r2SCAN run on monoclinic zirconium(IV) oxide in No. 14, point defect Ti_Zr, net spin 0 μB at charge 0 and 1 μB at charge -1 (remark: the host also self-traps holes; from an extrapolated curve; such barriers missed their lab check, and real ones can be far lower) finished: Marcus barrier height for hole trapping at the defect with charge -1 = 1.83 eV
HISS run on β-trisilicon tetranitride, (B_Si–C_Si) defect complex, net spin 2 μB at charge +1 and 1 μB at charge 0, in a metastable form at charge 0 (remark: such barriers missed their lab check, and real ones can be far lower) finished: Marcus barrier height for hole trapping at the defect with charge 0 = 0.00 eV